Task: estimate the r2SCAN+rVV10 result for H2 adsorbed on amorphous SiO2 with 4.1 OH per nm², carrying the product of O-H* + RuCp2 → O-Ru(C5H5)* + CpH (1.45 nm² surface unit cell) (remark: one patch of a glass that a learned potential made; the precursor's own reaction is doubtful; the slab has a lower form).
Answer: change in the cell's dipole moment on adsorption (positive if its positive end points outward) 0.07 e Å, zero-point correction to the adsorption energy 0.15 eV and harmonic entropy of adsorption (250 °C, 1 bar) -119 J/(mol K)

Q: What does r2SCAN+rVV10 give for Hf(NO3)4 adsorbed on a-HfO₂ with an OH site density of 6.7 sites/nm² (1.19 nm² surface unit cell) (remark: a lower, reacted state exists; one patch of a glass that a learned potential made)?
A: The change in the cell's dipole moment on adsorption (positive if its positive end points outward) is -0.63 e Å, the zero-point correction to the adsorption energy is 0.07 eV and the harmonic entropy of adsorption (250 °C, 1 bar) is -246 J/(mol K).